DFT results

1. CuAsTe [Pnma]: r2SCAN+rVV10 crystallographic density D_x 6.06 g/cm^3, signed distance to the hull of all other phases (positive above) -1 meV atom⁻¹, cohesive energy of the solid 3.28 eV per atom, density of states at the Fermi level 0.19 per eV per atom
2. SnSb2O3(TeO3) [C2/m]: r2SCAN crystallographic density D_x 5.43 g/cm^3, signed distance to the hull of all other phases (positive above) 170 meV atom⁻¹, cohesive energy of the solid 4.06 eV per atom